Task: estimate the LDA result for an isolated sheet of monoclinic BiSb3Se4Te2 (space group Pm) (1-layer-thick film).
Answer: VBM depth below vacuum 5.7 eV

Task: estimate the PBEsol result for the (100) face of orthorhombic TiSiO4 (space group Cmmm) (d_slab = 6.3 Å).
Answer: VBM depth below vacuum 7.8 eV

Q: What does PBEsol give for the (110) face of rutile GeO2 (d_slab = 12.5 Å)?
A: The VBM depth below vacuum is 7.9 eV.

Task: estimate the LDA result for an isolated sheet of alpha-TeI (1-layer-thick film).
Answer: VBM depth below vacuum 5.3 eV

Task: estimate the HSEsol result for the (11-20) face of trigonal AlGaInAs3 (space group P3m1) (d_slab = 10.3 Å).
Answer: VBM depth below vacuum 5.5 eV

Task: estimate the r2SCAN result for the (10-10) face of 4H-ZnSe (space group P63mc) (d_slab = 6.9 Å).
Answer: VBM depth below vacuum 5.9 eV
In experiments on ZnSe (F-43m), the ionisation energy is 6.82 eV (vacuum-cleaved surface).

Task: estimate the PBEsol result for an isolated sheet of ordered Hf0.5Zr0.5Se2.
Answer: VBM depth below vacuum 5.5 eV

Q: What does PBE give for the (11-20) face of rhombohedral BiNaTe2 (space group R-3m) (d_slab = 9.0 Å)?
A: The VBM depth below vacuum is 4.9 eV.

Q: What does HSE06@PBE give for an isolated sheet of Bi3SbTe6?
A: The VBM depth below vacuum is 5.5 eV.

Q: What does revPBE+D3(BJ) give for the (11-20) surface of rhombohedral LaGaO3 (space group R-3c) (8.3 Å film)?
A: The VBM depth below vacuum is 5.9 eV.

Task: estimate the SCAN result for the (11-20) face of rhombohedral ordered MgS0.25Se0.75 (space group R3m) (d_slab = 10.3 Å).
Answer: VBM depth below vacuum 6.5 eV

Task: estimate the PBE+rVV10L result for the (110) face of CsCl-type CsI (d_slab = 13.2 Å).
Answer: VBM depth below vacuum 5.0 eV
Experiment gives CsI (Pm-3m) an ionisation energy of 6.45 eV (photoelectric threshold).

Task: estimate the PBEsol result for the (0001) face of rhombohedral In2O3 (d_slab = 9.7 Å).
Answer: VBM depth below vacuum 6.5 eV
Measurements on In2O3 (Ia-3) find an ionisation energy of 8.15 eV.

Q: What does RPBE give for the (001) face of monoclinic Al4SiO8 (space group C2/m) (d_slab = 7.4 Å)?
A: The VBM depth below vacuum is 6.4 eV.

Q: What does PBE+D3(BJ) give for an isolated sheet of monoclinic NbS2Cl2 (space group C2/m) (thickness of 2 layers)?
A: The VBM depth below vacuum is 5.5 eV.

Q: What does PBEsol give for the (100) face of stannite CdCu2GeSe4 (d_slab = 14.3 Å)?
A: The VBM depth below vacuum is 5.6 eV.

Q: What does PBEsol give for the (10-11) surface of CaAl2Si2-type BaCd2As2 (space group P-3m1) (13.9 Å film)?
A: The VBM depth below vacuum is 4.3 eV.

Q: What does PBE give for the (11-20) surface of Al2AsBi (space group P3m1) (12.8 Å film)?
A: The VBM depth below vacuum is 4.4 eV.

Q: What does r²SCAN+D3(BJ) give for an isolated sheet of trigonal ordered GaTe0.5Se0.5 (space group P-3m1) (thickness of 4 layers)?
A: The VBM depth below vacuum is 5.0 eV.

Task: estimate the PBEsol result for the (11-20) face of trigonal ZnCdSSe (space group P3m1) (d_slab = 6.1 Å).
Answer: VBM depth below vacuum 6.0 eV

Task: estimate the r²SCAN+rVV10 result for an isolated sheet of orthorhombic ordered W0.5Mo0.5Se2 (space group Pmma) (thickness of 4 layers).
Answer: VBM depth below vacuum 5.1 eV

Q: What does r2SCAN give for the (0001) face of A-type Y2O3 (d_slab = 5.9 Å)?
A: The VBM depth below vacuum is 6.7 eV.

Q: What does WC give for the (110) face of GaSb (d_slab = 17.1 Å)?
A: The VBM depth below vacuum is 4.5 eV.
Experimentally, the (110) surface of GaSb (F-43m) has an ionisation energy of 4.79 eV (single crystal, (110) face, 1x1 surface).

Q: What does optB86b-vdW give for an isolated sheet of hexagonal InTe (space group P-6m2) (thickness of 3 layers)?
A: The VBM depth below vacuum is 5.0 eV.

Task: estimate the HSE06 result for an isolated sheet of monoclinic BiSb3Se2Te4 (space group Cm) (thickness of 2 layers) (remark: doubtful).
Answer: VBM depth below vacuum 5.1 eV

Task: estimate the LDA result for the (010) surface of TiGeO4 (space group Cmmm) (6.4 Å film).
Answer: VBM depth below vacuum 8.2 eV

Q: What does r2SCAN give for the (010) face of monoclinic Hf2Y2O7 (space group C2/m) (d_slab = 9.4 Å)?
A: The VBM depth below vacuum is 5.9 eV.

Q: What does PBEsol give for the (001) face of monoclinic LaAsO3 (space group P21/m) (d_slab = 6.1 Å)?
A: The VBM depth below vacuum is 5.1 eV.

Task: estimate the revTPSS result for the (11-20) surface of MgHgTe2 (space group R3m) (9.2 Å film).
Answer: VBM depth below vacuum 5.4 eV

Q: What does PBE+D3 give for the (100) surface of θ-Al2O3 (space group C2/m) (17.2 Å film)?
A: The VBM depth below vacuum is 6.8 eV.

Q: What does HSE06+D3(BJ)-ATM give for the (11-20) face of rhombohedral ordered Mg0.75Zn0.25O (space group R-3m) (d_slab = 7.6 Å)?
A: The VBM depth below vacuum is 5.5 eV.

Q: What does PBE give for the (001) face of rock-salt LiCl (d_slab = 10.3 Å)?
A: The VBM depth below vacuum is 7.1 eV.